crystal, symmetry, theory, remark, formation energy referenced to the Amm2 phases of In3AlSb4 and In3AlAs4 [meV atom⁻¹]
In3AlSb2As2, Amm2, PBEsol+D3(BJ), doubtful: it includes the strain energy of another functional's geometry, 22.53